r²SCAN+U predicts that Zr7Ti2O9 (space group P-62m) has a ΔEf of -2.89 eV per atom.